Simulation summary

Calculations on a (111)-oriented surface of Li₂RhGa (#216) with RPA, on RPBE's structures yield a CO adsorption energy (RPA) of -1.40 eV.